When solid hydrogen peroxide (HO) (ε_biax = +2.4% in the (110) plane, all other strains zero) is calculated with PET-OMat-S+D3(BJ) (machine-learned potential), the lowest optical phonon at the zone centre (negative if imaginary) is 79.86 cm⁻¹.